DFT results

Formula, Space group, Case, Functional, Remark, Result
Mn2FrAs2, "I4/mmm, No. 139", -, DFT (r2SCAN), -, largest atomic moment 3.80 μB; magnetisation 0.00 T; size of the spin polarisation at Fermi level 0.0 %; lead of parallel spins over the best other order -169 meV per magnetic atom
PtK2Te2, "Immm, No. 71", -, optB86b-vdW, -, net moment 0.00 μB/atom
Rb8Pd3Sb8, C2/m, no spin, r2SCAN+rVV10, -, energy of formation -0.53 eV/atom
manganese(IV) oxide, "Pbcn, No. 60", -, r2SCAN+U, -, shear modulus 144.7 GPa; Young's modulus 359 GPa
Ti2ZnCuO6, "Pc, No. 7", -, r2SCAN+U, the magnetic order is undecided, largest atomic moment 0.66 μB; magnetisation 0.11 T; lead of parallel spins over the best other order -0.1 meV per magnetic atom
Cr3Fe2O8, "P4_332, No. 212", -, r2SCAN+U, the magnetic order is undecided, largest atomic moment 3.74 μB; magnetisation 0.17 T; size of the spin polarisation at Fermi level 100 %; lead of parallel spins over the best other order -119 meV per magnetic atom
Li2CO3, C2, -, DFT (r2SCAN), -, shear modulus 16.2 GPa; Young's modulus 43 GPa
RuMn3Ca4Si4, "P-4m2, No. 115", -, DFT (r2SCAN), the magnetic order is undecided, net moment 0.22 μB/atom
CoTbSi2, "Cmcm, No. 63", -, DFT-PBE, -, shear modulus 60.4 GPa; Young's modulus 156 GPa
ZnMg2P2, "P-3m1, No. 164", -, hybrid DFT (HSE06), -, computed least direct gap 2.41 eV
KH2PO2, C2/c, -, DFT (r2SCAN), -, net moment 0.00 μB/atom
SnCs4F6, "Imm2, No. 44", -, r2SCAN+rVV10, -, energy of formation -2.79 eV/atom